[HSE03] SrMgPtGa2 (100) in Imm2, orthorhombic, 4.4 Å thick film (remark: doubtful): D(E) averaged from about 0.2 eV below to about 0.2 eV above EF = 0.535 states/eV per atom
[HSEsol] RuNi (11-20) in P3m1, trigonal, 3.9 Å thick film: theoretical band gap = 0.00 eV
[WC] PdNi2Zn3 in P4/mmm, tetragonal: D(E) averaged from about 0.2 eV below to about 0.2 eV above EF = 0.332 states/eV per atom
[SOGGA] IrCoPt in I4mm, Mn substituting for Ir, 1 in 18 (remark: doubtful): net μ_spin per cell = 2.328 μB
[r2SCAN+D3(BJ)] RbHS (010) in P2_1/m, monoclinic, 15.1 Å thick film: conduction band minimum below the vacuum level = 1.26 eV
[HISS] Rb2VCl3F (100) in Immm, orthorhombic, 6.3 Å thick film (remark: not the ground state): largest on-site spin moment = 2.389 μB
[r2SCAN] BaEu2NiO5 (100) in Immm, orthorhombic, 3.8 Å thick film (remark: doubtful: the cell isn't fully relaxed): WF = 3.39 eV
[r2SCAN+rVV10] ScPt2Si2 in P4/nmm, tetragonal, nickel-for-silicon substitution (4-fold site), 1 of 16 replaced: D(E) averaged from about 0.4 eV below to about 0.4 eV above EF = 0.481 states/eV per atom
[rev-vdW-DF2] Ba2Au4Sn3Sb in C222, K substituting for Ba, 1 in 6 (remark: doubtful: it includes the strain energy of another functional's geometry): energy of substitution = 1.58 eV
[MACE-MPA-0 (machine-learned potential)] HfFeIr2Ni2Ga2 in P-4m2: mean atomic volume = 14.2 Å³ per atom
[r2SCAN+rVV10] Pb3Zn2S5 in C2/m, monoclinic: mean atomic volume = 24.2 Å³ per atom
[optB86b-vdW] PtBi2Se (11-20) in R-3m, rhombohedral, 7.9 Å thick film: D(E) averaged from about 0.2 eV below to about 0.2 eV above EF = 0.581 states/eV per atom
[r2SCAN] Bi2Al4O9 in Pbam, Ge substituting for Bi, 1 in 4: energy of substitution = 0.54 eV
[vdW-DF-cx] LaRhP in I41md, (110) surface, 7.2 Å film: WF = 3.59 eV
[r2SCAN+rVV10] Cr3Mn3O8 in C2/m, monoclinic, neutral oxygen vacancy defect (site 2 of 3), 28-site supercell (remark: not the ground state): net μ_spin per cell = 46 μB, largest on-site spin moment = 4.221 μB
[r2SCAN] BaLa2Pt (11-20) in R-3m, rhombohedral, 6.3 Å thick film: theoretical band gap = 0.00 eV